Q: What does PBE+D3(BJ) give for an isolated sheet of monoclinic SnNbSeS3 (Pm, no. 6) (1 layer)?
A: The work function is 5.49 eV.

Q: What does r2SCAN+SOC give for tin-site gallium (next to 1 Ge and 3 Sn) in monoclinic ordered Ge0.25Sn0.75 (P2/m, no. 10) (8.33% Ga)?
A: The electronic density of states near the Fermi level (within about 0.4 eV) is 0.163 states/eV per atom.